formula & symmetry & system & functional & remark & result \\
\hline
La$_{2}$Rh$_{3}$Au & R-3m & neutral Rh on the La site, supercell size: 24 atoms & HISS & - & density of states within about 0.4 eV of the Fermi level 0.489 states/eV per atom \\
CaNi$_{2}$Cu$_{4}$ & I4/mmm & Au dopant on a Ni site, substituted fraction x = 1/8 & r2SCAN-L & - & density of states within about 0.4 eV of the Fermi level 0.578 states/eV per atom \\
Mn$_{2}$FeCo & I4/mmm & Re dopant on a Mn site, substituted fraction x = 1/16 & DFT-r2SCAN & doubtful & density of states within about 0.4 eV of the Fermi level 0.962 states/eV per atom; spin polarisation near the Fermi level -11.76 %; net spin moment of the cell 48.16 μB; largest spin moment on one atom 3.098 μB \\
Mo$_{3}$Ge$_{4}$Si$_{2}$ & C2/m & neutral vacancy on the Mo sublattice (next to 5 Ge and 5 Si), supercell size: 27 atoms & rMS-RPBEl & - & density of states within about 0.4 eV of the Fermi level 0.186 states/eV per atom \\
Ta$_{8}$VCr$_{3}$Fe$_{4}$ & P4/mmm & - & DFT-r2SCAN & - & density of states within about 0.4 eV of the Fermi level 0.733 states/eV per atom; spin polarisation near the Fermi level 2.77 %; largest spin moment on one atom 1.509 μB \\
NiBiO$_{4}$ & I4$_{1}$md & - & DFT-PBEsol & - & density of states within about 0.4 eV of the Fermi level 0.361 states/eV per atom; spin polarisation near the Fermi level -32.35 %; largest spin moment on one atom 0.647 μB \\
YbCu4Cd & F-43m & neutral Cd vacancy, 24-atom cell & DFT-PBEsol & doubtful & density of states within about 0.4 eV of the Fermi level 0.421 states/eV per atom \\
ZrNi$_{6}$Ge$_{6}$ & P-31m & - & optB88-vdW & - & density of states within about 0.4 eV of the Fermi level 0.628 states/eV per atom \\